We ran rev-vdW-DF2//r²SCAN+rVV10 on hydroxylated α-cristobalite SiO2(101) with 4.9 single silanols per nm², after adsorption of 4.9 HCl per nm² (1.63 nm² slab cell) and found that its vacuum level shift relative to the unmodified surface, referenced to the electrostatic potential deep in the slab is 0.98 eV.
We ran HSE06//r²SCAN+rVV10 on the GaN(0001) surface with 3/4 ML OH and 1/4 ML H2O atop Ga, after substitution of Cl for 1.0 OH per nm² (1.05 nm² slab cell) (remark: the polar slab has an unscreened field; the starting surface has a lower form) and found that its vacuum level shift relative to the unmodified surface, referenced to the electrostatic potential deep in the slab is 0.12 eV.
When m-ZrO2(-111), clean before modification, with 3.0 O nm⁻² converted to 2 Cl each (1.33 nm² slab cell) is calculated with r²SCAN+rVV10, the vacuum level shift relative to the unmodified surface, referenced to the electrostatic potential deep in the slab is 1.26 eV.
When a β-Si3N4(10-10) slab with 4.5 HCl adsorbed per nm² of its initially bare face (1.32 nm² slab cell) is calculated with rev-vdW-DF2//r²SCAN+rVV10 (remark: a rebuilt layer, which a real surface needn't reach), the vacuum level shift relative to the unmodified surface, referenced to the electrostatic potential deep in the slab is -0.56 eV.